DFT results

sodium thioantimonite [P213] by r2SCAN → elastic constant C11 42.7 GPa, elastic constant C12 16.3 GPa, elastic constant C44 12.9 GPa
Al1 Ni6 Si1 [P4/mmm] by r2SCAN → elastic constant C11 303 GPa, elastic constant C12 147 GPa, elastic constant C13 200 GPa, elastic constant C33 260 GPa, elastic constant C44 142 GPa, elastic constant C66 103 GPa
B10 Rh1 Y2 [Pbam] by r2SCAN → elastic constant C44 68.0 GPa, elastic constant C55 71.3 GPa, elastic constant C66 212 GPa
Ni2 Rh6 W1 [C2/m] by r2SCAN → elastic constant C46 2.3 GPa
C1 In2 Ti4 [I41/amd] by r2SCAN → elastic constant C11 259 GPa, elastic constant C12 76.8 GPa, elastic constant C13 84.1 GPa, elastic constant C33 173 GPa, elastic constant C44 67.9 GPa, elastic constant C66 97.8 GPa
B2 F8 V1 [C2/c] by r2SCAN+U → elastic constant C11 70.4 GPa, elastic constant C12 29.4 GPa, elastic constant C13 4.4 GPa, elastic constant C22 17.7 GPa, elastic constant C23 -0.4 GPa, elastic constant C33 35.6 GPa
Al5 Ba5 P1 [P-6m2] by r2SCAN → elastic constant C11 61.2 GPa, elastic constant C12 17.5 GPa, elastic constant C13 17.0 GPa, elastic constant C33 73.0 GPa, elastic constant C44 15.7 GPa
C11H14O4 [P21] by r2SCAN+rVV10 → elastic constant C46 -0.9 GPa
Co5 Ni1 Sc6 [Cmmm] by r2SCAN → elastic constant C11 187 GPa, elastic constant C12 63.8 GPa, elastic constant C13 53.6 GPa, elastic constant C22 187 GPa, elastic constant C23 53.9 GPa, elastic constant C33 198 GPa
CuP4Se3Cl [P21/c] by r2SCAN+rVV10 → elastic constant C44 11.9 GPa, elastic constant C55 11.2 GPa, elastic constant C66 1.3 GPa, elastic constant C15 2.3 GPa, elastic constant C25 -1.6 GPa, elastic constant C35 -3.3 GPa
wurtzite gallium phosphide [P63mc] by r2SCAN → elastic constant C11 171 GPa, elastic constant C12 53.7 GPa, elastic constant C13 34.4 GPa, elastic constant C33 200 GPa, elastic constant C44 46.8 GPa
Pd5 Pt6 Zn1 [Immm] by r2SCAN → elastic constant C44 66.5 GPa, elastic constant C55 99.7 GPa, elastic constant C66 70.8 GPa
Al2 Ca1 O16 Si6 [P1] by r2SCAN → elastic constant C11 60.9 GPa, elastic constant C12 4.6 GPa, elastic constant C13 0.2 GPa, elastic constant C22 63.4 GPa, elastic constant C23 9.9 GPa, elastic constant C33 97.1 GPa
Ti6CN2 [P42/mnm] by r2SCAN → elastic constant C11 335 GPa, elastic constant C12 172 GPa, elastic constant C13 108 GPa, elastic constant C33 441 GPa, elastic constant C44 137 GPa, elastic constant C66 157 GPa
Sr2NdTaO6 [P21/c] by r2SCAN → elastic constant C46 9.6 GPa
Ir1 Ni1 Sc1 [Imma] by r2SCAN → elastic constant C44 96.7 GPa, elastic constant C55 100 GPa, elastic constant C66 59.9 GPa
Al8 Au4 Ba1 Si1 [P4mm] by r2SCAN → elastic constant C11 175 GPa, elastic constant C12 47.7 GPa, elastic constant C13 70.4 GPa, elastic constant C33 140 GPa, elastic constant C44 56.8 GPa, elastic constant C66 38.2 GPa
Pt6 Zn5 Zr1 [Cmmm] by r2SCAN → elastic constant C11 260 GPa, elastic constant C12 167 GPa, elastic constant C13 154 GPa, elastic constant C22 264 GPa, elastic constant C23 159 GPa, elastic constant C33 259 GPa
Bi1 Cu3 O6 [Cmmm] by r2SCAN → elastic constant C44 36.5 GPa, elastic constant C55 54.4 GPa, elastic constant C66 81.1 GPa
C28H38Br2Cu2N2P2PtS2 [P-1] by r2SCAN+rVV10 → elastic constant C45 2.2 GPa, elastic constant C46 -1.9 GPa, elastic constant C56 -1.9 GPa
TaNbW4 [C2/m] by r2SCAN → elastic constant C44 113 GPa, elastic constant C55 123 GPa, elastic constant C66 114 GPa, elastic constant C15 7.7 GPa, elastic constant C25 1.0 GPa, elastic constant C35 -16.5 GPa
Hf3 Ni2 Zr2 [C2/m] by r2SCAN → elastic constant C11 195 GPa, elastic constant C12 80.8 GPa, elastic constant C13 96.0 GPa, elastic constant C22 189 GPa, elastic constant C23 92.9 GPa, elastic constant C33 191 GPa
Cu4 Er3 Si4 [Immm] by r2SCAN → elastic constant C11 233 GPa, elastic constant C12 76.4 GPa, elastic constant C13 57.8 GPa, elastic constant C22 216 GPa, elastic constant C23 56.9 GPa, elastic constant C33 243 GPa
Ni2PdAsTe [P21/m] by r2SCAN → elastic constant C46 3.8 GPa
lithium barium phosphate [P31c] by r2SCAN → elastic constant C11 92.4 GPa, elastic constant C12 70.3 GPa, elastic constant C13 46.4 GPa, elastic constant C33 156 GPa, elastic constant C44 40.6 GPa, elastic constant C15 -12.5 GPa
LaAgIn [Imm2] by r2SCAN → elastic constant C11 120 GPa, elastic constant C12 34.4 GPa, elastic constant C13 48.0 GPa, elastic constant C22 82.5 GPa, elastic constant C23 39.2 GPa, elastic constant C33 104 GPa
Ca2 Ge1 In3 Pt2 [Cm] by r2SCAN → elastic constant C44 62.9 GPa, elastic constant C55 41.4 GPa, elastic constant C66 33.7 GPa, elastic constant C15 -1.9 GPa, elastic constant C25 4.2 GPa, elastic constant C35 -0.8 GPa
Ca1 F5 Mo1 [C2/c] by r2SCAN+U → elastic constant C46 -8.1 GPa
Nb2PtSe2S4 [C2/m] by r2SCAN+rVV10 → elastic constant C46 -2.0 GPa
Li2Cr2O7·2H2O [C2/c] by r2SCAN → elastic constant C44 12.0 GPa, elastic constant C55 19.2 GPa, elastic constant C66 12.6 GPa, elastic constant C15 -6.9 GPa, elastic constant C25 -2.3 GPa, elastic constant C35 1.9 GPa
Au1 Mg8 Pt2 [C2/m] by r2SCAN → elastic constant C44 45.2 GPa, elastic constant C55 16.5 GPa, elastic constant C66 33.0 GPa, elastic constant C15 -9.8 GPa, elastic constant C25 0.1 GPa, elastic constant C35 0.0 GPa
Cu2 In1 S1 Se2 [Cc] by r2SCAN → elastic constant C11 107 GPa, elastic constant C12 53.8 GPa, elastic constant C13 47.3 GPa, elastic constant C22 103 GPa, elastic constant C23 51.8 GPa, elastic constant C33 110 GPa